First-principles data

Calculations on gaseous TaH2Cl2 (name: dichlorodihydridotantalum) with binary-encounter-Bethe (BEB) theory on Hartree-Fock orbitals with an ωB97M-V threshold (remark: not checked against measurements; Hartree-Fock's electronic state may differ from DFT's) yield a maximum total ionisation cross section by electron impact of 11.2 Å² and an E(σ_max) for electron-impact ionization of 70 eV. With LC-ωPBE-D3(BJ)/SMD//B3LYP-D4, we obtain for cleavage of the Si–O bond in Si(CH₃)(OH)₂-OSi(OH)₃, a molecular model of low-k organosilicate glass, by aqueous H₃PO₄ (3 extra explicit H2O, [etchant] = 1 M, associative pathway) (remark: this method missed its lab check; in ωB97M-V/SMD it lies below a neighboring minimum, so is no barrier from that side) a Gibbs free energy change at 25 °C from the separated reactants to transition state 1 (Si-O bond-forming step) of 74.1 kJ/mol. Calculations on the recoil ejection of SiCl from the surface of Si(111), with one H on each top Si atom, then modified (H replaced by Cl: 5.2 per nm²) (kick along the outward normal to the group SiCl as a whole, which has 3 Si-Si bonds to the surface and whose Si lies 2.07 Å below the highest atom, 1.15 nm² cell at 0 K, one trajectory after a recoil of 8.998 eV) with r2SCAN molecular dynamics yield a SiCl restoring force (t = 129.84 fs) of 0.33 eV/Å. Calculations on the MoP (11-20) twin boundary (WC type) with LAK + Landauer transport (remark: the same calculation in r2SCAN missed its lab check on pure metals' clean boundaries) yield a RA of 7.21 fΩ m², an average reflection probability R of 80.8 % and a ballistic Landauer conductance per unit area of 0.1121 ×10¹⁵ S/m².